Compound, Case, Method, "r(Ga-Ge), bond formed, in the product geometry [Å]"
"Ge(100)-(2×1), with one H on each dimer atom", "reaction Ge-H* + GaMe3 → Ge-GaMe2* + CH4 (ligand exchange on a hydrogen-ended surface), 1.28 nm² cell", r²SCAN+rVV10, 2.45